When C diffusion into the Si/Ti-terminated TiSi(210) surface (axes b < c < a, 1.0 C atoms/nm², from its most stable site up to 2.15 Å deep to that 2.15 to 4.3 Å deep) is calculated with BEEF-vdW on rescaled rev-vdW-DF2 geometries (remark: not checked against measurements; a host atom moved far off its site), the overall activation barrier E_a (not ZPE-corrected) is 1.82 eV. When the reaction S-H* + Ti(NMe2)4 → S-Ti(NMe2)3* + HNMe2 (first ligand exchange) on zinc-blende ZnS(110) with 1 ML of H2S (one per surface Zn), one third dissociated to SH + H (in-plane supercell area 1.22 nm²) is calculated with RPBE//r²SCAN+rVV10 (remark: r2SCAN+rVV10 missed its lab check on barriers; no saddle was found; the barrier from the intact adsorbed state is unknown; the reference surface relaxed to a lower form), the overall energy barrier including desorption (largest rise from any state to a later one) is 0.07 eV. We ran rev-vdW-DF2 on inward migration of O at the ZrSi2(021) surface with Si termination (with c < a < b, 4.9 oxygen atoms per square nanometre adsorbed (3 per cell), the most weakly bound one diffusing in from its most stable surface site to its most stable site up to 2.58 Å deep, the others staying on the surface) (remark: not checked against measurements) and found that its overall activation barrier E_a (not ZPE-corrected) is 1.71 eV, its ZPE(TS) − ZPE(IS) is -0.03 eV and its kinetic prefactor (300 °C) is 6.4e+12 s⁻¹. We ran rev-vdW-DF2 on nitrogen in-diffusion at W(110) (10.5 N/nm² adlayer (6/cell), weakest-bound atom, subsurface ≤ 2.15 Å deep → 2.15–4.3 Å deep, most stable site of each range, rest on the surface) (remark: not checked against measurements) and found that its overall activation barrier E_a (not ZPE-corrected) is 2.09 eV, its ZPE(TS) − ZPE(IS) is -0.02 eV and its kinetic prefactor (300 °C) is 7.3e+12 s⁻¹. When outward diffusion of S at the Ru(10-11) surface (1.5 S atoms/nm², from its most stable site 2.15 to 4.3 Å deep to that on the surface) is calculated with r²SCAN+rVV10 on rescaled rev-vdW-DF2 geometries (remark: not checked against measurements; a host atom moved far off its site; the saddle leads to a state with a displaced host atom), the overall activation barrier E_a (not ZPE-corrected) is 0.45 eV. We ran HSE06-D3(BJ)//r²SCAN+rVV10 on the reaction O-H* + O-Hf(NEtMe)3* → (O)2Hf(NEtMe)2* + HNEtMe (later ligand exchange; following O-H* + Hf(NEtMe)4 → O-Hf(NEtMe)3* + HNEtMe; the grafted Hf is bonded to two O of the surface) on hydroxylated monoclinic HfO2(-111), with 2.3 terminal OH and 2.3 bridging OH per nm² (1.31 nm² cell) (remark: r2SCAN+rVV10 missed its lab check on barriers; a higher saddle may lie on the way; the path ends above the lowest product, and the step's own rise may be far lower) and found that its overall energy barrier including desorption (largest rise from any state to a later one) is 1.60 eV. We ran rev-vdW-DF2 on outward transport of fluorine atoms at the Al3Ti (110) facet terminated by aluminum (F coverage 5.7 atoms/nm² (4 per cell), most weakly bound atom moving from its most stable subsurface site (depth ≤ 2.15 Å) to its most stable surface site, the rest staying adsorbed) (remark: not checked against measurements; a lower route may have been missed) and found that its overall activation barrier E_a (not ZPE-corrected) is 1.18 eV, its ZPE(TS) − ZPE(IS) is 0 eV and its kinetic prefactor (300 °C) is 3.6e+12 s⁻¹. When the etch step (*Si)2(*SiH)GeH → the surface without it + GeH2(g) (GeH2 leaving, with its neighbour's H) on Si0.5Ge0.5(100)-(2×1), with one H on each dimer atom (at the Ge that starts bonded to H at 1.54, Si at 2.40, Si at 2.41 and Si at 2.44 Å, whose 2.41 Å bond breaks, whose 2.40 Å bond breaks, whose 2.44 Å bond breaks, 1.22 nm² cell) is calculated with rev-vdW-DF2//r²SCAN+rVV10 (remark: r2SCAN+rVV10 missed its lab check on barriers; for the first to leave a perfect terrace; one random arrangement of the alloy; other bonds change too; the products lie above the transition state; the saddle covers only part of the step), the overall energy barrier (largest increase from any state to a subsequent one, including desorption) is 4.95 eV.